Simulation summary

- gaseous Zn(NH2)⁺, singlet, cation of: amidozinc: ωB97X-D3(BJ) d(Zn–N) 1.827 Å
- gaseous Zn(NCO)2⁻, doublet, anion of: bis(isocyanato)zinc: ωB97X-D3(BJ) center-to-ligand Zn-N separation 1.954 Å, θ_N-Zn-N 114 degrees
- gaseous Zn(NiPr2)⁺, triplet, cation of: (diisopropylamido)zinc: ωB97X-D3(BJ) (remark: a ground state's spin is unsure; the ion is at best metastable) d(Zn–N) 2.042 Å